Computed values

[r²SCAN with HSE06 band edges] zinc-blende BP [F-43m], interstitial Pd (remark: a lower state may be missing): zero-phonon energy for electron capture at a centre of charge +1 = 1.59 eV
[r²SCAN with HSE06 band edges] rhombohedral LiNbO₃ [R3c], Au substituting for Nb: zero-phonon line for hole capture in charge state -2 = 2.69 eV, relaxation energy E_rel (hole capture, initial charge -2) = 0.94 eV, average phonon energy ⟨ħω⟩ for hole trapping at a defect of charge -2 = 73 meV, lower limit of the Huang-Rhys parameter for hole capture at q = -2 = 12.8, classical activation barrier to radiationless hole capture at a centre of charge -2 = 0.81 eV, 300 K emission peak width (FWHM) for capture of a VBM hole by the -2 charge state = 0.66 eV
[DD-RSH-CAM] GaAl7N8 [Cm], Pt on Ga's site, an ordered alloy: zero-phonon line for hole capture in charge state -1 = 3.35 eV, relaxation energy E_rel (hole capture, initial charge -1) = 0.59 eV, average phonon energy ⟨ħω⟩ for hole trapping at a defect of charge -1 = 76 meV, lower limit of the Huang-Rhys parameter for hole capture at q = -1 = 7.8, classical activation barrier to radiationless hole capture at a centre of charge -1 = 3.21 eV, PL peak position for radiative hole capture by the -1 charge state = 2.76 eV
[DD-RSH-CAM] HfZrO4 [P-1], interstitial Cr, an ordered alloy (remark: a lower state may be missing; this method missed its lab check on levels): zero-phonon energy for electron capture at a centre of charge +3 = 3.79 eV, lattice relaxation energy for electron capture by the +3 charge state = 1.71 eV, average phonon energy ⟨ħω⟩ for electron trapping at a defect of charge +3 = 61 meV, lower limit of the Huang-Rhys parameter for electron capture at q = +3 = 28.3, classical nonradiative multiphonon (NMP) barrier for electron capture in charge state +3 = 0.63 eV, emission peak energy for radiative electron capture in charge state +3 = 2.08 eV
[DD-RSH-CAM] MgAl₂O₄ spinel [Fd3̄m], Sb substituting for Mg: zero-phonon energy for electron capture at a centre of charge +2 = 4.91 eV, lattice relaxation energy for electron capture by the +2 charge state = 1.42 eV, average phonon energy ⟨ħω⟩ for electron trapping at a defect of charge +2 = 89 meV, lower limit of the Huang-Rhys parameter for electron capture at q = +2 = 15.9, classical nonradiative multiphonon (NMP) barrier for electron capture in charge state +2 = 2.15 eV, emission peak energy for radiative electron capture in charge state +2 = 3.49 eV
[HSE06] Al₄Sb₃As [P4̄3m], Fe substituting for Al, an ordered alloy (remark: this method missed its lab check on levels): zero-phonon energy for electron capture at a centre of charge 0 = 1.05 eV, lattice relaxation energy for electron capture by the 0 charge state = 0.09 eV, emission peak energy for radiative electron capture in charge state 0 = 0.96 eV, FWHM at 300 K of the luminescence from electron capture by a centre of charge 0 = 0.16 eV
[r²SCAN+rVV10 with HSE06 band edges] alpha-As₂Se₃, Rh substituting for As, on the 4e site with 3 Se neighbours at a mean 2.42 Å: zero-phonon line for hole capture in charge state -1 = 1.43 eV, relaxation energy E_rel (hole capture, initial charge -1) = 0.26 eV, average phonon energy ⟨ħω⟩ for hole trapping at a defect of charge -1 = 21 meV, lower limit of the Huang-Rhys parameter for hole capture at q = -1 = 12.5, classical activation barrier to radiationless hole capture at a centre of charge -1 = 1.30 eV, 300 K emission peak width (FWHM) for capture of a VBM hole by the -1 charge state = 0.28 eV
[HSE06] cubic Sc₂O₃, interstitial Si atom (remark: a lower state may be missing; a charge may not be stable; this method missed its lab check on levels): zero-phonon line for hole capture in charge state +1 = 4.56 eV, relaxation energy E_rel (hole capture, initial charge +1) = 0.89 eV, average phonon energy ⟨ħω⟩ for hole trapping at a defect of charge +1 = 69 meV, lower limit of the Huang-Rhys parameter for hole capture at q = +1 = 12.9, classical activation barrier to radiationless hole capture at a centre of charge +1 = 3.78 eV, PL peak position for radiative hole capture by the +1 charge state = 3.67 eV
[r²SCAN with HSE06 band edges] ScAl₇N₈ [Cm], Pt substituting for Sc, an ordered alloy: zero-phonon line for hole capture in charge state -1 = 3.12 eV, relaxation energy E_rel (hole capture, initial charge -1) = 0.81 eV, average phonon energy ⟨ħω⟩ for hole trapping at a defect of charge -1 = 53 meV, lower limit of the Huang-Rhys parameter for hole capture at q = -1 = 15.4, classical activation barrier to radiationless hole capture at a centre of charge -1 = 1.64 eV, 300 K emission peak width (FWHM) for capture of a VBM hole by the -1 charge state = 0.56 eV
[r²SCAN with HSE06 band edges] YAG (Y3Al5O12) [Ia-3d], Se on O's site (remark: a charge may not be stable): zero-phonon energy for electron capture at a centre of charge +1 = 4.03 eV, lattice relaxation energy for electron capture by the +1 charge state = 1.20 eV, average phonon energy ⟨ħω⟩ for electron trapping at a defect of charge +1 = 64 meV, lower limit of the Huang-Rhys parameter for electron capture at q = +1 = 18.7, classical nonradiative multiphonon (NMP) barrier for electron capture in charge state +1 = 1.67 eV, FWHM at 300 K of the luminescence from electron capture by a centre of charge +1 = 0.71 eV
[DD-RSH-CAM] Ga₇AlAs₈ [F4̄3m], interstitial Mo atom, an ordered alloy (remark: a lower state may be missing; this method missed its lab check on levels): zero-phonon line for hole capture in charge state 0 = 0.91 eV
[r²SCAN+rVV10 with HSE06 band edges] 1T-HfS₂, Ni substituting for Hf (remark: a charge may not be stable; this method missed its lab check on levels): zero-phonon line for hole capture in charge state -2 = 0.94 eV, relaxation energy E_rel (hole capture, initial charge -2) = 0.54 eV, average phonon energy ⟨ħω⟩ for hole trapping at a defect of charge -2 = 22 meV, lower limit of the Huang-Rhys parameter for hole capture at q = -2 = 24.2, classical activation barrier to radiationless hole capture at a centre of charge -2 = 0.07 eV
[r²SCAN with HSE06 band edges] Ga₃AlP₄ [P4̄3m], Ti substituting for Al, an ordered alloy (remark: this method missed its lab check on levels): zero-phonon energy for electron capture at a centre of charge +1 = 1.30 eV, lattice relaxation energy for electron capture by the +1 charge state = 0.13 eV, average phonon energy ⟨ħω⟩ for electron trapping at a defect of charge +1 = 38 meV, lower limit of the Huang-Rhys parameter for electron capture at q = +1 = 3.5, classical nonradiative multiphonon (NMP) barrier for electron capture in charge state +1 = 2.53 eV, FWHM at 300 K of the luminescence from electron capture by a centre of charge +1 = 0.21 eV
[r²SCAN with HSE06 band edges] InAlP2 [P-4m2], C on In's site (remark: this method missed its lab check on levels): zero-phonon line for hole capture in charge state 0 = 1.27 eV, relaxation energy E_rel (hole capture, initial charge 0) = 0.71 eV, average phonon energy ⟨ħω⟩ for hole trapping at a defect of charge 0 = 16 meV, lower limit of the Huang-Rhys parameter for hole capture at q = 0 = 44.8, classical activation barrier to radiationless hole capture at a centre of charge 0 = 0.11 eV, 300 K emission peak width (FWHM) for capture of a VBM hole by the 0 charge state = 0.46 eV
[HSE06] cubic SrTiO₃ [Pm3̄m], vanadium substituting for Ti (remark: this method missed its lab check on levels): zero-phonon line for hole capture in charge state 0 = 1.73 eV, relaxation energy E_rel (hole capture, initial charge 0) = 0.99 eV, average phonon energy ⟨ħω⟩ for hole trapping at a defect of charge 0 = 84 meV, lower limit of the Huang-Rhys parameter for hole capture at q = 0 = 11.7, classical activation barrier to radiationless hole capture at a centre of charge 0 = 0.14 eV, PL peak position for radiative hole capture by the 0 charge state = 0.75 eV